According to rev-vdW-DF2, Co(iPr-dad)2 adsorbed on Co/Si-terminated CoSi(100) precovered with 2.6 CH3 per nm² (1.56 nm² cell, iPr-dad: 1,4-diisopropyl-1,4-diazabutadiene) (remark: this method missed its lab check on clean surfaces; the program warned about an electronic state) has a surface binding energy of the adsorbate, Eb (negative if bound) of -1.76 eV and a ΔE_ads relative to the clean surface (positive = weaker adsorption) of 0.40 eV. According to HSE06-D3//r2SCAN+rVV10, pyridine adsorbed on Si(111), with one OH on each top Si atom (coverage 0.87 per nm², intact) (remark: not checked against measurements; an idealized termination) has an adsorption energy, negative when adsorption is favourable of -0.69 eV.